First-principles data

With TM, we obtain for Al2B6N5P3 [#156] (uniaxial strain ∥ [1-100]: +1%) a median of the optical transition energies of 7.116 eV.

Calculations on Ca5Bi2O2 [P4/mmm] (+2.4% biaxial strain in the (001) plane) with SOGGA11 yield a median of the optical transition energies of 3.773 eV, a strain energy per atom of 7.606 meV/atom and an average in-plane stress (tensile positive) of 2.185 GPa.

Calculations on HfPtS3Te [P3m1] (+3% uniaxial strain along [0001]) with rev-vdW-DF2 yield a median of the optical transition energies of 2.624 eV, a strain energy per atom of 1.476 meV/atom and a uniaxial stress (tension positive) of 0.759 GPa.

With HLE17, we obtain for CuSrSeF [#129] (ε_biax = -0.75% in the (001) plane) a median of the optical transition energies of 6.439 eV.

Calculations on lithium bismuth niobium oxide (LiBi2NbO6) [#146] (R3 configuration, 40% heteroatomic pairs) with HSE06 (remark: doubtful: a label or description may not fit the structure that was computed) yield a median of the optical transition energies of 6.823 eV.

With r2SCAN+D3(BJ), we obtain for PtZrSSe3 [#8] a median of the optical transition energies of 3.078 eV.

With PBEsol, we obtain for alpha-PbO2-type SnO2 [Pbcn] (+2.4% uniaxial strain along [001]) a median of the optical transition energies of 7.937 eV, a strain energy per atom of 4.400 meV/atom and a uniaxial stress (tension positive) of 5.112 GPa.

Calculations on PICl6 [#113] (at 2 GPa) with TASK yield a median of the optical transition energies of 9.974 eV.